(100) rutile vanadium(IV) oxide surface, film thickness 9.1 Å by r2SCAN meta-GGA -> surface energy 0.8 J/m²
InGa5N6 (Cm, monoclinic) by DFT (PBEsol) -> computed largest spacing between adjacent energy levels near the Fermi level 1.247 eV, computed highest occupied to lowest unoccupied eigenvalue gap 1.247 eV
SnPb2S3 (Immm), (001) surface, 12.4 Å film by r2SCAN meta-GGA -> CBM depth below vacuum 3.1 eV
(110) chalcopyrite copper indium ditelluride surface, film thickness 8.7 Å by CHGNet 0.3.0 (machine-learned potential) -> surface energy 0.1 J/m²